DFT results

| Compound | Case | Method | Remark | Transition level above valence band of monolayer WS2 (+2/+1) [eV] | Transition level below conduction band of monolayer WS2 (+2/+1) [eV] | Transition level above valence band of amorphous HfO2 (+2/+1) [eV] | Transition level below conduction band of amorphous HfO2 (+2/+1) [eV] | Transition level above valence band of monolayer WS2 (+2/0) [eV] | Transition level below conduction band of monolayer WS2 (+2/0) [eV] |
|---|---|---|---|---|---|---|---|---|---|
| O vacancy in the near-interface region of amorphous HfO2 on a single WS2 layer | 5.1 Å into the amorphous HfO2 from interface 2, at a site bonded to 3 Hf | HSE06+D3(BJ) | one site in one model; one charge is only metastable; the defect moves or rebonds away from this site; not converged with the cell's size; a lower structure may be missing; this method missed its lab check | 5.20 | -3.13 | 6.51 | -0.96 | 3.77 | -1.71 |